Calculated properties

Compound & Symmetry & System & Functional & Remark & Formation energy [eV] \\
\hline
Pt9Cu2Ga & P4/mmm & neutral Pt vacancy (site 1 of 4), 48-atom cell, from the pure elements & optPBE-vdW & doubtful: it includes the strain energy of another functional's geometry & 0.19 \\